Calculated properties

## cubic carborundum (SiC) (space group No. 216)
HSE results
calculated band gap: 2.22 eV
expt.: band gap = 2.2 eV (3C, 298 K)